Calculated properties

According to r²SCAN+rVV10, zirconium palladium silicide (ZrPdSi2) (space group No. 31) has a near-Fermi-level density of states (DOS, window half-width ≈ 0.2 eV) of 0.247 states/eV per atom.